Y,Ga-codoped polar orthorhombic (Pca2_1) Hf0.5Zr0.5O2 with Y on 6.25% and Ga on 6.25% of the cation sites and compensating vacancies on 3.12% of the O sites, zero stress, single Hf14Zr14Y2Ga2O62 SQS, single domain, axis 1 ∥ long axis, axis 3 ∥ P (fluorite reference) by DFT (r2SCAN) (remark: not checked against measurements) → piezoelectric constant d33 -0.8 pm/V, piezoelectric constant d31 -1.0 pm/V, piezoelectric constant d32 -3.7 pm/V, piezoelectric constant d15 0.4 pm/V, piezoelectric constant d24 10.4 pm/V, piezoelectric constant d33,f of a clamped film (along c) -2.25 pm/V
Be/O co-substituted wurtzite Al0.75Sc0.25N (2.08% of cation sites Be, 2.08% of anion sites O), fully relaxed, single Al35Sc12BeN47O SQS, single domain by DFT (LDA) (remark: the same calculation in r2SCAN+rVV10 missed its lab check) → piezoelectric constant d33 20.0 pm/V, piezoelectric constant d31 -7.3 pm/V, piezoelectric constant d15 -2.7 pm/V, piezoelectric constant d33,f of a clamped film (along c) 11.26 pm/V
wurtzite GaN with Ca on 25% of the cation sites and Ta on 12.5% of the cation sites, stress-free, one quasi-random Ga30Ca12Ta6N48 cell, single domain by hybrid DFT (HSE06) (remark: the same calculation in r2SCAN+rVV10 missed its lab check; functionals disagree widely) → piezoelectric constant d33 3.6 pm/V, piezoelectric constant d33,f of a clamped film (along c) 0.12 pm/V
phosphorus-substituted Al0.75Sc0.25N in the wurtzite structure at an anion-site concentration of 8.33%, fully relaxed, single Al36Sc12P4N44 SQS, single domain by r2SCAN+rVV10 (remark: this method missed its lab check) → piezoelectric constant d33 12.8 pm/V, piezoelectric constant d31 -4.4 pm/V, piezoelectric constant d15 -2.2 pm/V, piezoelectric constant d33,f of a clamped film (along c) 8.81 pm/V
wurtzite AlN with Zn on 8.33% of the cation sites and Hf on 8.33% of the cation sites, stress-free, one quasi-random Al40Zn4Hf4N48 cell, single domain by DFT (PBEsol) (remark: the same calculation in r2SCAN+rVV10 missed its lab check) → piezoelectric constant d33 9.1 pm/V, piezoelectric constant d31 -3.7 pm/V, piezoelectric constant d15 -3.4 pm/V, piezoelectric constant d33,f of a clamped film (along c) 6.24 pm/V
wurtzite-type AlN with zinc substituted on 12.5% and tungsten on 4.17% of the cation sites, fully relaxed, single Al40Zn6W2N48 SQS, single domain by DFT (r2SCAN) (remark: the same calculation in r2SCAN+rVV10 missed its lab check) → piezoelectric constant d33 6.2 pm/V, piezoelectric constant d31 -2.4 pm/V, piezoelectric constant d15 -2.6 pm/V, piezoelectric constant d33,f of a clamped film (along c) 4.60 pm/V
AlN (wurtzite), Ga content 8.33% of cation sites, fully relaxed, single Al44Ga4N48 SQS, single domain by hybrid DFT (HSE06) (remark: the same calculation in r2SCAN+rVV10 missed its lab check) → piezoelectric constant d33 4.9 pm/V, piezoelectric constant d31 -2.0 pm/V, piezoelectric constant d15 -2.7 pm/V, piezoelectric constant d33,f of a clamped film (along c) 3.73 pm/V
wurtzite-type ZnO with lithium substituted on 4.17% and indium on 4.17% of the cation sites, fully relaxed, single Zn44Li2In2O48 SQS, single domain by DFT (r2SCAN) (remark: the same calculation in r2SCAN+rVV10 missed its lab check) → piezoelectric constant d33 13.4 pm/V, piezoelectric constant d31 -6.5 pm/V, piezoelectric constant d15 -13.6 pm/V, piezoelectric constant d33,f of a clamped film (along c) 6.62 pm/V
GaN (wurtzite), La content 16.7% of cation sites, fully relaxed, single Ga40La8N48 SQS, single domain by r2SCAN+rVV10 (remark: this method missed its lab check) → piezoelectric constant d33 5.1 pm/V, piezoelectric constant d31 -2.7 pm/V, piezoelectric constant d15 -7.2 pm/V, piezoelectric constant d33,f of a clamped film (along c) 3.17 pm/V
wurtzite GaN with charge-compensating vacancies on 4.17% of cation sites and 4.17% of N sites, fully relaxed Ga46N46 supercell, single-domain by hybrid DFT (HSE06) (remark: not checked against measurements) → piezoelectric constant d33 2.9 pm/V, piezoelectric constant d31 -2.3 pm/V, piezoelectric constant d15 -3.4 pm/V, piezoelectric constant d33,f of a clamped film (along c) 1.71 pm/V
wurtzite-type GaN with strontium substituted on 25% and zirconium on 25% of the cation sites, fully relaxed, single Ga24Sr12Zr12N48 SQS, single domain by DFT (r2SCAN) (remark: the same calculation in r2SCAN+rVV10 missed its lab check) → piezoelectric constant d33 20.4 pm/V, piezoelectric constant d31 -7.6 pm/V, piezoelectric constant d15 -5.4 pm/V, piezoelectric constant d33,f of a clamped film (along c) 11.06 pm/V
Hf-doped wurtzite Al0.75Sc0.25N with Hf on 12.5% of cation sites and charge-compensating vacancies on 4.17% of cation sites, fully relaxed, single Al28Sc12Hf6N48 SQS, single domain by DFT (r2SCAN) (remark: the same calculation in r2SCAN+rVV10 missed its lab check) → piezoelectric constant d33 26.8 pm/V, piezoelectric constant d31 -8.9 pm/V, piezoelectric constant d15 -1.4 pm/V, piezoelectric constant d33,f of a clamped film (along c) 15.60 pm/V
Al,Ta-codoped polar orthorhombic ZrO2 (Pca2₁) with 6.25% Al and 6.25% Ta on the cation sites, zero stress, single Zr28Al2Ta2O64 SQS, single domain, axis 1 ∥ long axis, axis 3 ∥ P (fluorite reference) by hybrid DFT (HSE06) (remark: not checked against measurements) → piezoelectric constant d33 -2.5 pm/V, piezoelectric constant d31 -11.5 pm/V, piezoelectric constant d32 -2.1 pm/V, piezoelectric constant d15 -10.5 pm/V, piezoelectric constant d24 9.0 pm/V, piezoelectric constant d33,f of a clamped film (along c) -5.04 pm/V
polar orthorhombic (Pca21) Hf0.5Zr0.5O2 with Y on 3.12% of the cation sites and H on 1.56% of the anion sites, stress-free, one quasi-random Zr16Hf15YO63H cell, single domain, axis 1 the long one and 3 along the polarization as counted from fluorite by DFT (LDA) (remark: not checked against measurements) → piezoelectric constant d33 -3.0 pm/V, piezoelectric constant d31 -0.8 pm/V, piezoelectric constant d32 -2.4 pm/V, piezoelectric constant d15 -1.5 pm/V, piezoelectric constant d24 8.1 pm/V, piezoelectric constant d33,f of a clamped film (along c) -4.16 pm/V
polar o-phase HfO2 with Zr replacing 75% of the cations plane by plane, in adjacent cation planes normal to its b axis, unstressed Zr24Hf8O64 supercell, single-domain, long axis labelled 1, positive 3 along the polarization relative to the fluorite parent phase by hybrid DFT (HSE06) (remark: not checked against measurements) → piezoelectric constant d33 -1.7 pm/V, piezoelectric constant d31 -4.1 pm/V, piezoelectric constant d32 -2.2 pm/V, piezoelectric constant d15 -3.7 pm/V, piezoelectric constant d24 6.7 pm/V, piezoelectric constant d33,f of a clamped film (along c) -3.45 pm/V
Ce-substituted Pca2₁ ZrO2, 12.5% of cation sites, zero stress, single Zr28Ce4O64 SQS, single domain, axis 1 ∥ long axis, axis 3 ∥ P (fluorite reference) by r2SCAN+rVV10 (remark: not checked against measurements) → piezoelectric constant d33 -3.4 pm/V, piezoelectric constant d31 -1.9 pm/V, piezoelectric constant d32 -2.9 pm/V, piezoelectric constant d15 -2.2 pm/V, piezoelectric constant d24 9.1 pm/V, piezoelectric constant d33,f of a clamped film (along c) -5.04 pm/V
polar orthorhombic (Pca21) HfO2 with uncompensated vacancies on 6.25% of the O sites, stress-free, Hf32O60 cell, single domain, axis 1 the long one and 3 along the polarization as counted from fluorite by DFT (PBEsol) (remark: not checked against measurements) → piezoelectric constant d33 -5.2 pm/V, piezoelectric constant d31 -1.3 pm/V, piezoelectric constant d32 -1.9 pm/V, piezoelectric constant d15 -1.3 pm/V, piezoelectric constant d24 8.4 pm/V, piezoelectric constant d33,f of a clamped film (along c) -6.25 pm/V
wurtzite GaN with Lu on 8.33% of the cation sites, stress-free, one quasi-random Ga44Lu4N48 cell, single domain by DFT (LDA) (remark: the same calculation in r2SCAN+rVV10 missed its lab check) → piezoelectric constant d33 4.4 pm/V, piezoelectric constant d31 -2.1 pm/V, piezoelectric constant d15 -3.5 pm/V, piezoelectric constant d33,f of a clamped film (along c) 3.03 pm/V
Sn-substituted Pca2₁ ZrO2, 18.8% of cation sites, zero stress, single Zr26Sn6O64 SQS, single domain, axis 1 ∥ long axis, axis 3 ∥ P (fluorite reference) by DFT (r2SCAN) (remark: not checked against measurements; uncertain, as one strain is very soft) → piezoelectric constant d33 -5.3 pm/V, piezoelectric constant d31 -20.5 pm/V, piezoelectric constant d32 -1.0 pm/V, piezoelectric constant d15 -12.4 pm/V, piezoelectric constant d24 5.6 pm/V
Ti/C co-substituted wurtzite Al0.67Sc0.33N (8.33% of cation sites Ti, 8.33% of anion sites C), fully relaxed, single Al28Sc16Ti4C4N44 SQS, single domain by DFT (PBEsol) (remark: the same calculation in r2SCAN+rVV10 missed its lab check) → piezoelectric constant d33 47.8 pm/V, piezoelectric constant d31 -16.2 pm/V, piezoelectric constant d15 -1.7 pm/V, piezoelectric constant d33,f of a clamped film (along c) 20.11 pm/V
wurtzite-type ZnO with lithium substituted on 4.17% and yttrium on 4.17% of the cation sites, fully relaxed, single Zn44Li2Y2O48 SQS, single domain by r2SCAN+rVV10 (remark: this method missed its lab check) → piezoelectric constant d33 19.2 pm/V, piezoelectric constant d31 -9.0 pm/V, piezoelectric constant d15 -14.9 pm/V, piezoelectric constant d33,f of a clamped film (along c) 8.47 pm/V
wurtzite-type Al0.67Sc0.33N with calcium substituted on 2.08% and silicon on 2.08% of the cation sites, fully relaxed, single Al30Sc16SiCaN48 SQS, single domain by DFT (PBEsol) (remark: the same calculation in r2SCAN+rVV10 missed its lab check) → piezoelectric constant d33 29.0 pm/V, piezoelectric constant d31 -10.4 pm/V, piezoelectric constant d15 -2.9 pm/V, piezoelectric constant d33,f of a clamped film (along c) 14.28 pm/V
Si-doped wurtzite GaN with Si on 6.25% of cation sites and charge-compensating vacancies on 2.08% of cation sites, fully relaxed, single Ga44Si3N48 SQS, single domain by hybrid DFT (HSE06) (remark: the same calculation in r2SCAN+rVV10 missed its lab check) → piezoelectric constant d33 2.6 pm/V, piezoelectric constant d31 -1.3 pm/V, piezoelectric constant d15 -3.0 pm/V, piezoelectric constant d33,f of a clamped film (along c) 2.01 pm/V
B4-type GaN with 33.3% of its cation sites occupied by Sc, columnar dopant ordering along the c axis, fully relaxed Ga32Sc16N48 supercell, single-domain by hybrid DFT (HSE06) (remark: the same calculation in r2SCAN+rVV10 missed its lab check) → piezoelectric constant d33 9.5 pm/V, piezoelectric constant d31 -3.8 pm/V, piezoelectric constant d15 -3.2 pm/V, piezoelectric constant d33,f of a clamped film (along c) 5.98 pm/V